Compound; Theory; Remark; Diffusion barrier for hops on the terrace above the step [eV]; Ledge diffusion barrier, hopping at the foot of the step [eV]; Interlayer hopping barrier Ea, upper step edge → lower terrace [eV]; Ehrlich-Schwoebel (ES) barrier, hopping mechanism, as descent saddle minus terrace saddle [eV]; Downhill exchange barrier at the step, from the upper edge [eV]; Excess energy of the exchange-descent transition state over the terrace-diffusion transition state [eV]
stepped Cu(100) surface with a single Sb adatom at a close-packed step; RPBE; the same calculation in r2SCAN+rVV10 missed its lab check on barriers; 0.636; 0.268; 1.053; 0.359; 0.530; -0.164
stepped Pt(100) surface with a single Rh adatom at a close-packed step; PBEsol; "the same calculation in r2SCAN+rVV10 missed its lab check on barriers; functionals disagree on its spin"; 1.194; 0.840; 1.431; 0.209; 0.863; -0.359
a single Zr adatom at a B step (with a triangular microfacet) of Rh(111); RPBE; the same calculation in r2SCAN+rVV10 missed its lab check on barriers; 0.267; 0.280; 0.872; 0.755; 0.238; 0.121